triclinic Ag2 Ge1 P6 Si2 Sn1 (P1, #1) | HISS | V/N: 20.7 Å³/atom
trigonal Hg1 S2 Se1 Zn2 (P3m1, #156), thallium incorporated on the mercury sublattice (Tl_Hg), 1 in 4 | DFT-LDA (remark: doubtful: the moment doesn't fit the electron count, so bands are partly filled on this k-mesh) | net spin magnetisation per cell: 0.551 Bohr magnetons | maximum local spin moment: 0.134 Bohr magnetons
triclinic Ga1 In3 Se4 (P1, #1), neutral selenium monovacancy (V_Se) (site 2 of 8), 32-atom cell | B1WC | calculated largest Eg near the Fermi energy: 1.110 eV | calculated highest occupied to lowest unoccupied eigenvalue gap: 1.110 eV
PdNi3 (P4/mmm), (110) surface, 5.5 Å film | DFT (PBEsol) | average nearest-neighbor distance ⟨dNN⟩: 2.415 Å | distance between the top and bottom atomic planes of the slab: 3.904 Å | shortest nearest-neighbor distance: 2.348 Å
monoclinic Al8 As3 P1 Sb4 (Pm, #6) | r2SCAN meta-GGA | lattice parameter a: 7.218 Å | unit cell dimension b: 4.160 Å | c-axis length: 13.68 Å
trigonal Ag3 Rb1 Se2 (P-3m1, #164), chlorine incorporated on the selenium sublattice (Cl_Se), 1 in 12 | r2SCAN meta-GGA | energy of substitution: 0.69 eV
CaNi2Cu4 (I4/mmm), (100) surface, 9.3 Å film | DFT (PBEsol) | E_vac − EF: 4.28 eV
Sr2AlBiO6 (P21/c), neutral O vacancy (site 2 of 3), 40-atom cell, from the pure elements | r2SCAN meta-GGA | ΔEf: 2.11 eV
tetragonal Ni3 Ta2 (P4/nmm, #129) | HSEsol | calculated band gap: 0.00 eV
Cr4Al, (110) film, about 9 Å thick ({310} on the underlying cubic axes), with Mn for the outermost Cr | DFT (PBEsol) (remark: doubtful) | mean density of states in a window of roughly ±0.2 eV centred on EF: 0.824 states/eV per atom | spin polarisation in the vicinity of the Fermi level: 5.89 % | maximum local spin moment: 3.104 Bohr magnetons
monoclinic Ag5 Br2 F3 (C2/m, #12), (100) surface plane, 5.1 Å film | HSEsol+SOC | calculated band gap: 2.27 eV
monoclinic Al2 Ga5 In1 P8 (Pm, #6), neutral phosphorus interstitial (P_i), 32-atom cell, from the pure elements | HSE06 hybrid DFT (remark: doubtful: it includes the strain energy of another functional's geometry) | ΔEf: 3.88 eV
hexagonal Al3 Mn1 Sc3 Si2 (P-62m, #189), (10-10) surface plane, 5.7 Å film | HSE06 hybrid DFT (remark: not the ground state) | calculated band gap: 0.00 eV
YLuLa6O2 (Pmma) | MACE-MPA-0 (machine-learned potential) | ΔEf: -1.20 eV/atom
Sr3ScIn12 (P4/mmm), Cd substituting for In (site 3 of 5), 1 in 24 | PET-OMAD-S (machine-learned potential) | energy of substitution: 0.19 eV
rhombohedral Ba1 Ca1 (R-3m, #166), yttrium incorporated on the calcium sublattice (Y_Ca), 1 in 16 | DFT-LDA (remark: doubtful: it includes the strain energy of another functional's geometry) | energy of substitution: 0.70 eV